{"formula": "GaAl5PAs5", "sg": "#146", "case": "V_Al^{0} (site 3 of 3), calculated in a cell of 24 atoms", "xc": "BLYP", "calculated widest DOS gap near the Fermi level EF [eV]": 1.354, "calculated ε(lowest unoccupied) − ε(highest occupied) [eV]": 0.000}
{"formula": "Na3Mn2SbO6", "sg": "C2/m", "xc": "DFT (PBEsol)", "remark": "doubtful", "calculated widest DOS gap near the Fermi level EF [eV]": 0.307}